Crystal & Space group & System & Theory & Remark & Surface energy [J/m^2] & lab value \\
\hline
MgN2Sn & P3m1, No. 156 & (11-20) surface plane, 6.8 Å film & LAK & doubtful: it includes the strain energy of another functional's geometry & 1.5 & - \\
NNaO2 & Imm2, No. 44 & (110) surface plane, 14.8 Å film & DFT (PBE) & - & 0.2 & - \\
O6SnSr2Ti & I4/m, No. 87 & (100) surface plane, 8.4 Å film & DFT (PBEsol) & - & 1.2 & - \\
CN2Ti3 & Immm, No. 71 & (010) surface plane, 4.2 Å film & optB88-vdW & doubtful: it includes the strain energy of another functional's geometry & 1.8 & - \\
CuH2 & P42/mnm & (100) surface, 10.4 Å film & PET-MAD-S 1.6 (machine-learned potential) & - & 0.3 & - \\
NbRu2Ti & Fm-3m & (110) surface, 4.4 Å film & DFT (r2SCAN) & doubtful: it includes the strain energy of another functional's geometry & 2.2 & - \\
chalcopyrite MgSiN2 & I-42d & (110) surface, 11.4 Å film & MACE-MPA-0 (machine-learned potential) & - & 2.3 & - \\
rock salt NTi & Fm-3m, No. 225 & (110) surface plane, 13.4 Å film & DFT (r2SCAN) & - & 2.9 & - \\
LaO6Sc2Y & Cm, No. 8 & (010) surface plane, 6.9 Å film & DFT (PBEsol) & - & 1.2 & - \\
ordered Ga0.75Al0.25Sb & Cm, No. 8 & (010) surface plane, 10.8 Å film & MACE-MPA-0 (machine-learned potential) & - & 0.5 & - \\
AlBr4Li & Cmmm, No. 65 & (100) surface plane, 4.2 Å film & PW91 & doubtful: it includes the strain energy of another functional's geometry & 0.7 & - \\
Ge2PdRu & P2_1, No. 4 & (100) surface plane, 9.7 Å film & SevenNet-0 (machine-learned potential) & - & 0.7 & - \\
Heusler Co2GaMn & - & (110) surface plane, 8.1 Å film & DFT (PBE) & - & 2.1 & - \\
LaNaO6Ti2 & I-42m, No. 121 & (100) surface plane, 5.5 Å film & PET-MAD-S 1.6 (machine-learned potential) & - & 1.0 & - \\
LaSi & Cmcm & (100) surface, 11.5 Å film & DFT (PBE) & - & 1.2 & - \\
FeNiB2 & Pmn21 & (010) surface, 5.2 Å film & PET-OMAD-S (machine-learned potential) & - & 2.7 & - \\
C2CoY & Amm2, No. 38 & (010) surface plane, 11.3 Å film & revPBE & doubtful: it includes the strain energy of another functional's geometry & 2.1 & - \\
Cd2MgSeTe2 & Cm, No. 8 & (010) surface plane, 6.7 Å film & DFT (PBEsol) & - & 0.3 & - \\
Co & Fm-3m & (110) surface, 5.0 Å film & PET-OMat-S (machine-learned potential) & - & 2.5 & Co (Fm-3m): mean surface energy 2.282 J/m² (high temperature, near melting point) \\
B27-BTi & - & (001) surface plane, 4.5 Å film & rev-vdW-DF2 & doubtful: it includes the strain energy of another functional's geometry & 3.3 & - \\
ordered Sn0.5Ge0.5 & C2/m, No. 12 & (100) surface plane, 16.1 Å film & r2SCAN+rVV10 & doubtful: it includes the strain energy of another functional's geometry & 0.6 & - \\
O3-NaO2Ti & - & (11-20) surface plane, 4.5 Å film & SevenNet-0 (machine-learned potential) & - & 0.9 & - \\
beta-NNbO & - & (001) surface plane, 5.1 Å film & DFT (PBE) & - & 1.1 & - \\
CoIr2 & C2/c, No. 15 & (001) surface plane, 8.6 Å film & SevenNet-0 (machine-learned potential) & - & 2.2 & - \\